Simulation summary

BaMg₃(P₂O₇)₂ (P2₁/c) was studied in r2SCAN meta-GGA, where its energy of formation equals -2.8 eV/atom.
Within r²SCAN+rVV10, Rb₃CrNp₃Se₈ (R-3m) is found to have an energy of formation of -1.5 eV/atom.
Within r2SCAN meta-GGA, Rb2NaCoH6 (Fm-3m) is found to have an energy of formation of -0.3 eV/atom.
Rh₂InSi (Cmcm) was studied in r2SCAN meta-GGA, where its energy of formation equals -0.7 eV/atom.
WMn₂Pd₉ (P4/mmm) was studied in r2SCAN meta-GGA, where its energy of formation equals -0.3 eV/atom.
C₅H₉CdClN₂S₃ (P-1) was studied in r²SCAN+rVV10, where its energy of formation equals -0.2 eV/atom.
C16H36I8N4O4Pb3 (P-1) was studied in r²SCAN+rVV10, where its energy of formation equals -0.3 eV/atom.
Within r²SCAN+U+rVV10, Mn₂BrCl₄ (Fdd2) is found to have an energy of formation of -1.3 eV/atom.
K₂CePu₂S₆ (C2/m) was studied in r²SCAN+rVV10, where its energy of formation equals -2.0 eV/atom.
Within r2SCAN meta-GGA, YMg14Zr (Pm) is found to have an energy of formation of 0.0 eV/atom.
SrGeN₂ (C2/c) was studied in r2SCAN meta-GGA, where its energy of formation equals -0.7 eV/atom.
Within r2SCAN meta-GGA, Ca2Cu2Zn3 (C2/m) is found to have an energy of formation of -0.2 eV/atom.
Within r²SCAN+rVV10, TeF₄ (P2₁2₁2₁) is found to have an energy of formation of -2.2 eV/atom.
Within r2SCAN meta-GGA, Cu₁₅AuZn₄ (P4/mmm) is found to have an energy of formation of -0.1 eV/atom.
Sr₂AgIn₃ (Cm) was studied in r2SCAN meta-GGA, where its energy of formation equals -0.5 eV/atom.
Within r2SCAN meta-GGA, ScZrIn2 (Pmmm) is found to have an energy of formation of -0.5 eV/atom.
Within r2SCAN meta-GGA, Y₃Zn₂ (P4/mbm) is found to have an energy of formation of -0.3 eV/atom.
Within r2SCAN meta-GGA, La₂Ag₃ZnSn₄ (P-4m2) is found to have an energy of formation of -0.5 eV/atom.
Within r2SCAN meta-GGA, BaZr(AsO₄)₂ (P-3) is found to have an energy of formation of -2.4 eV/atom.
Within r2SCAN meta-GGA, Pr2ThS5 (Pnma) is found to have an energy of formation of -2.4 eV/atom.
TmFe₂Ge₂ (I4/mmm) was studied in r2SCAN meta-GGA, where its energy of formation equals -0.5 eV/atom.
Zr4RhAg (P4/mmm) was studied in r2SCAN meta-GGA, where its energy of formation equals -0.3 eV/atom.
Cs₂CuNiCl₆ (I4/mmm) was studied in r²SCAN+U+rVV10, where its energy of formation equals -1.5 eV/atom.
Within r2SCAN meta-GGA, Ag₂TiF₆ (P-31m) is found to have an energy of formation of -2.6 eV/atom.